DFT results

| formula | symmetry | system | method | remark | result |
|---|---|---|---|---|---|
| low-cristobalite SiO$_{2}$(101) (single-silanol coverage: 4.9 nm⁻²) | - | band of the O-H stretch of weakly hydrogen-bonded OH bonded to Si (the higher in wavenumber of 2 such; one mode per cell) at the reacting site after the step Hf-O-H* + ZrCl4 → Hf-O-ZrCl3* + HCl (earlier: HfCl4 binds at O-H and loses Cl as HCl, then H2O replaces the grafted group's Cl with OH, releasing HCl (three times)), 1.6 nm² surface cell | DFT-PBEsol | the product may have lower forms | average length of the stretching bonds 0.981 angstrom |
| water-solvated [WO$_{2}$(C$_{3}$H$_{3}$O$_{4}$)$_{2}$(H$_{2}$O)] complex | - | distorted octahedral, singlet, ligand bound by 3 carboxyl O, protonated at carboxyl O ×2; ligand, in any protonation state: malonate | ωB97M-V/SMD//B3LYP-D4 with no outer waters | - | partial charge on W from IAO population analysis 2.05 e; mean intrinsic atomic orbital charge per malonate ligand -0.43 e; average IAO charge per oxo ligand -0.66 e; aqua ligand charge (IAO) 0.13 e; net atomic charge of the most positive H from IAO population analysis 0.437 e |
| amorphous Ta2O5 with 4.7 OH per nm² | - | reaction Ru(tmm)(CO)3 → Ru(tmm)(CO)2* + CO (Ru(tmm)(CO)3 = tricarbonyl(trimethylenemethane)ruthenium) at a full inhibitor layer of trimethoxy(propyl)silane (bound by Si(nPr)(OMe)3 + H* → SiC5H13O2* + CH4O; 1.6 per nm²), 1.27 nm² cell, gas at 10 Pa | transition-state theory on r2SCAN+rVV10 | not checked against measurements; one patch of a glass that a learned potential made; the slab has a lower form; with estimated vibrations | Arrhenius desorption energy E$_{des}$ of the gaseous product, T = 250 °C 0.24 eV; log10 of the product desorption prefactor in s⁻¹ (250 °C) 14.3; log10(k$_{des}$/s⁻¹) of the gaseous product at 250 °C 12.0 |
| SiC (carborundum) | P6$_{3}$mc | one Tl atom in place of Si at a (4,4) stacking fault (quadruple Shockley type) on the (0001) plane, 4H stacking, Zhdanov indices ordered towards the Si face, total charge -1 e | r2SCAN (VASP) | - | net atomic charge of Tl from Bader analysis, site nearest the fault plane 0.8 e; distance from Tl on the site closest to the fault plane to its nearest C neighbor 2.163 angstrom; Tl off-site displacement (site nearest the fault plane) 0.00 angstrom; thallium Bader net charge away from the fault (bulk-like site) 0.8 e; d$_{min}$(Tl–C) far from the fault 2.163 angstrom; off-site shift Δr(Tl) at a site remote from the fault 0.01 angstrom |